Simulation summary

Within transition-state theory on optB88-vdW//r2SCAN+rVV10, the reaction [C4H9O3P]H* + HfCl4 → [C4H9O3P]HfCl3* + HCl at a full inhibitor layer of butylphosphonic acid (bound by BuPO3H2 + OH* → PC4H10O3* + H2O; 3.4 per nm²), less one molecule per cell, on amorphous SiO2 with 4.1 OH per nm² (1.45 nm² cell, gas at 10 Pa) (remark: not checked against measurements; from a constrained structure, not a true saddle; one patch of a glass that a learned potential made; the constraint may raise the top; the products lie above the transition state; the separated products may be too high; the slab has a lower form; with estimated vibrations) is found to have a base-10 logarithm of the per-site net rate in s⁻¹ at 150 °C, assuming no competing reactions of 1.6, a base-10 logarithm of the per-site net rate in s⁻¹ at 250 °C, assuming no competing reactions of 3.9 and a base-10 logarithm of the per-site net rate in s⁻¹ at 350 °C, assuming no competing reactions of 4.1.